RPBE ΔSCF on r2SCAN+rVV10 geometries run on bare TiSi2 (001) substrate (C54 phase), surface Ti atom (bonded to 8 Si, and to Co of the adsorbate; level with the adsorbate-free surface's top heavy atom) beside reacted CoCp(CO)2 (split into C5H5Co (on Si and Ti), CO (on Ti) and CO (on Si and Ti)), areal coverage of 0.64 per square nanometer (remark: its lab check passed, but had no case like this; the thin slab distorts; the surface is metastable, as it has a lower form; other products may be lower) finished: titanium 2p3/2 core-electron binding energy shift (ΔCEBE) from the same level in the substrate = 0.59 eV
PBEsol ΔSCF on r2SCAN+rVV10 geometries run on pristine TiN(100), surface Ti atom (bonded to 5 N, and to Cl of the adsorbate; 0.1 Å below the adsorbate-free surface's top heavy atom; one of 3 alike) beside intact adsorbed SiHCl3, areal coverage of 0.86 per square nanometer (remark: its lab check passed, but had no case like this; at best metastable, as a reacted form is lower) finished: titanium 2p3/2 core-electron binding energy shift (ΔCEBE) from the same level in the substrate = -0.01 eV
HSE06 ΔSCF on r2SCAN+rVV10 geometries run on hydroxylated (001) surface of anatase TiO2 with 4.7 terminal OH groups per nm², surface Ti atom (bonded to 4 O, and to S of the adsorbate; 1.5 Å below the adsorbate-free surface's top heavy atom) beside the adsorbed product of the step OH* + EtSH → SEt* + H2O, areal coverage of 0.78 per square nanometer (remark: its lab check passed, but had no case like this; the real surface's full reconstruction is left out; the product may have lower forms; less sure for a transition metal in a compound) finished: titanium 2p3/2 core-electron binding energy shift (ΔCEBE) from the same level in the substrate = -0.89 eV